Calculated properties

Within r²SCAN, a neutral missing Te atom (V_Te) (6-fold site) in Pd2Te3 in R-3m (35-atom cell) is found to have a mean radial shift ⟨Δr⟩ of the defect's first neighbours (negative if inward) of -0.029 Å and a largest host-atom relaxation distance of 0.145 Å.

The (010) face of BaCu2P4 in Fddd (12.6 Å film) was studied in r²SCAN, where its vacuum work function equals 3.61 eV.